Simulation summary

crystal  space group  system  theory  theoretical band gap [eV]
BiSb5Se6Te3  Cm  sheet, 2 layers  HSE06+D3(BJ)  0.98
Cu4SiGe  Imma, no. 74  -  LDA  0.00